{"formula": "bare Co(0001) slab", "case": "surface Co atom (bonded to H and 9 Co; level with the adsorbate-free surface's top heavy atom; one of 6 alike) beside reacted GeH4 (split into GeH (on Co) and 3 × H (on Co)), 1.19 nm⁻² coverage", "xc": "r2SCAN on r2SCAN+rVV10 geometries", "remark": "other products may be lower", "net Bader charge of the cobalt atom in the ground state [e]": 0.07, "Bader charge on core-ionised Co, counting the hole's positive charge [e]": -0.05, "ground-state spin moment on the cobalt atom [μB]": 1.84, "Co local magnetic moment (spin part, with core hole) [μB]": 0.47}